Simulation summary

formula  space group  case  method  cell length a [Å]  b lattice parameter [Å]  cell parameter along the c axis [Å]  doped-site bond distance d_avg, averaged over the 12 nearest neighbours [Å]  ΔV/V (per-atom volumes) [%]
Ti2Cu3Al3  Pmmm  In substituting for Al (site 2 of 3), 1 in 12  r2SCAN  3.835  3.926  7.609  2.794  1.501